Within ωB97X-D3(BJ), the gas-phase ligand-exchange reaction MoO2Br2 + AlI3 → MoO2BrI + AlBrI2 is found to have a reacting Mo-Br bond length in reactant 1 of 2.38 Å, a Mayer bond index for the Mo-Br bond that reacts in the first reactant of 1.03, a first reactant's Hirshfeld charge on molybdenum of 0.83 e, an Al–I interatomic distance for the bond undergoing reaction in the second reactant of 2.43 Å, a Mayer bond order of the reacting Al-I bond in the second reactant of 1.29 and an Al Hirshfeld charge (reactant 2) of 0.35 e.
a vacancy of W in amorphous W50Si20N30 (mean over sites) was studied in RPBE on r2SCAN geometries (remark: not checked against measurements; a learned potential made the glass; sites were chosen for an easy hop of the host's atom), where its vacancy migration barrier via a neighboring W atom equals 1.14 eV.
Within transition-state theory on PBE0-D3(BJ), the gas-phase reaction BCl2(NiPr2) → BCl2(NHiPr) + propene (remark: not checked against measurements) is found to have a log10 k∞ (s⁻¹) at 200 °C of -19.3, a log10 k∞ (s⁻¹) at 300 °C of -13.4 and a log10 k∞ (s⁻¹) at 400 °C of -9.3.
Within DFT-r2SCAN, Ta substituting for Mo at the (112)[1-10] symmetric tilt grain boundary in C11b MoSi2 (substituting on the most open Mo site, one solute atom per 0.82 nm²) (remark: not checked against measurements) is found to have an energy change on moving the solute from a substitutional site in bulk MoSi2 to the segregation site of -0.75 eV.